bixbyite In2O3 (Ia-3), C on O's site next to interstitial H | hybrid DFT (HSE06) (remark: the host may rearrange around C_O–H_i(+5); C_O–H_i(+5) may not be converged; the host may rearrange around C_O(+4)) | binding energy of the complex (positive = bound) for ($\mathrm{C_{O}}$-$\mathrm{H_{i}}$)$^{+5}$ from $\mathrm{C_{O}}^{+4}$ + $\mathrm{H_{i}}^{+1}$ -1.10 eV
rhombohedral LAO (R$\bar{3}$c), pair made of a fluorine-on-oxygen substitution and a missing aluminum atom | hybrid DFT (HSE06) (remark: the host may rearrange around F_O–v_Al(+1)) | binding energy of the complex (positive = bound) for ($\mathrm{F_{O}}$-$\mathrm{v_{Al}}$)$^{+1}$ from $\mathrm{F_{O}}^{+1}$ + $\mathrm{v_{Al}}^{0}$ 0.99 eV
C-type scandia, pair made of a magnesium-on-scandium substitution and a zirconium-on-scandium substitution | hybrid DFT (HSE06) (remark: the host may rearrange around Mg_Sc(+1)) | binding energy of the complex (positive = bound) for Fermi level at the host's own trapped hole's level -0.22 eV
ordered Hf$_{0.5}$Zr$_{0.5}$O$_2$ (Pc), pair made of a tungsten-on-hafnium substitution and an yttrium-on-zirconium substitution, ordered alloy | hybrid DFT (HSE06) (remark: some electrons of W_Hf–Y_Zr(-5) may be the host's own; some electrons of W_Hf(-4) may be the host's own) | binding energy of the complex (positive = bound) for ($\mathrm{W_{Hf}}$-$\mathrm{Y_{Zr}}$)$^{-5}$ from $\mathrm{W_{Hf}}^{-4}$ + $\mathrm{Y_{Zr}}^{-1}$ -0.35 eV
wurtzite GaN (P63mc), B on Ga's site next to Li on Ga's site | hybrid DFT (HSE06) (remark: the host may rearrange around B_Ga–Li_Ga(+2)) | binding energy of the complex (positive = bound) for ($\mathrm{B_{Ga}}$-$\mathrm{Li_{Ga}}$)$^{+2}$ from $\mathrm{B_{Ga}}^{+1}$ + $\mathrm{Li_{Ga}}^{+1}$ 0.96 eV
baddeleyite-type hafnia, pair made of a sulfur-on-oxygen substitution and a fluorine interstitial | DFT (r2SCAN) (remark: S_O–F_i(+6) can rearrange into a lower defect; S_O–F_i(+6) may not be converged; S_O–F_i can rearrange into a lower defect; the host may rearrange around S_O(+6); S_O(+6) may not be converged; the host may rearrange around F_i(0); F_i can rearrange into a lower defect) | binding energy of the complex (positive = bound) for ($\mathrm{S_{O}}$-$\mathrm{F_{i}}$)$^{+6}$ from $\mathrm{S_{O}}^{+6}$ + $\mathrm{F_{i}}^{0}$ 1.88 eV
InGaZnO$_4$ (IGZO) (P2/m), pair made of an aluminum-on-gallium substitution and a hydrogen interstitial, ordered alloy | hybrid DFT (HSE06) | binding energy of the complex (positive = bound) for ($\mathrm{Al_{Ga}}$-$\mathrm{H_{i}}$)$^{+1}$ from $\mathrm{Al_{Ga}}^{0}$ + $\mathrm{H_{i}}^{+1}$ 0.03 eV
alpha-Al2O3 (R-3c), Cl on O's site next to Ga on Al's site | PBE0 | binding energy of the complex (positive = bound) for ($\mathrm{Cl_{O}}$-$\mathrm{Ga_{Al}}$)$^{+2}$ from $\mathrm{Cl_{O}}^{+1}$ + $\mathrm{Ga_{Al}}^{+1}$ 0.02 eV | binding energy of the complex (positive = bound) for ($\mathrm{Cl_{O}}$-$\mathrm{Ga_{Al}}$)$^{+1}$ from $\mathrm{Cl_{O}}^{+1}$ + $\mathrm{Ga_{Al}}^{0}$ 0.15 eV